DFT results

HISS run on InAl2P3 (space group Cc), (010) surface, 11.9 Å film finished: E_vac − E_CBM = 3.96 eV